[r2SCAN+rVV10] slab of Si(001) with an otherwise unterminated 2×1 surface, band of the Si-Cl stretch of Cl bonded to Si (one mode per cell) at the reacting site before the step Cl* + H* → HCl(g) (at neighbouring atoms of two dimers in one row (Si-Cl and Ge-H)), 2.4 nm² cell: harmonic frequency = 525 cm⁻¹, harmonic wavenumber ν̃ of the deuterated analogue (D instead of H) = 525 cm⁻¹
[r2SCAN with HSE06 band edges + a polaron self-interaction correction] α-Si3N4 (P31c), C_{Si} defect, on the 6c site with 4 N neighbours at a mean 1.74 Å (remark: the host's gap may be too narrow): (+1/0) CTL above the VBM = 0.75 eV, (+1/0) CTL below the CBM = 5.39 eV
[r2SCAN+rVV10//rev-vdW-DF2] *N2O → *NO + *N on CO*-precovered Mo(110), 10.7 CO* nm⁻², 1.12 nm² cell (remark: the same calculation in rev-vdW-DF2 missed its lab check on clean surfaces' barriers; the barrier may be too high, as the path starts above the reactants' lowest state): reverse Ea relative to isolated adsorbed products = 2.42 eV
[PBEsol on rescaled r2SCAN geometries] Ru (P6_3/mmc), brittle cleavage along a (0001) sheet of Os solutes occupying Ru lattice sites, 3.95 Os per nm² or 1 per 4 primitive cells of the plane, neutral cell, cut between atomic planes 2.13 Å apart (remark: not checked against measurements): change in rigid work of separation per Os atom relative to the pure crystal = 0.09 eV, peak cohesive stress in unrelaxed cleavage, approximated by the stress at r2SCAN's peak-stress opening = 42.9 GPa, relative change in peak traction compared with the pure crystal, estimated at the r2SCAN peak opening = 1.8 %